First-principles data

* MnFeF6 (C2/c): r2SCAN magnetic moment 0.00 μB per atom
* SrHfS4 (P42/mmc): r2SCAN+rVV10 magnetic moment 0.00 μB per atom
* tetragonal BaS·2H₂O (P4mm): r2SCAN+rVV10 magnetic moment 0.00 μB per atom
* monoclinic Co₂O(PO₄) (C2/c): r2SCAN+U magnetic moment 0.00 μB per atom
* cubic Rb₃SbTe₄ (I-43m): r2SCAN+rVV10 magnetic moment 0.00 μB per atom
* rhombohedral AgBiCr₂O₆ (R3): r2SCAN magnetic moment 0.40 μB per atom
* La2O2(CO3) (Ama2): PBE magnetic moment 0.00 μB per atom
* monoclinic Tl₂Ra₂O₅ (Cc): PBE magnetic moment 0.00 μB per atom
* tetragonal Fe₃Co₄Al (P4/mmm): r2SCAN magnetic moment 1.87 μB per atom
* UAs (R-3m): r2SCAN (remark: the magnetic order is undecided) magnetic moment 1.41 μB per atom
* orthorhombic SrPdTl₂ (Cmcm): r2SCAN+rVV10 magnetic moment 0.00 μB per atom
* CaIrNbO6 (P21): r2SCAN+rVV10 magnetic moment 0.22 μB per atom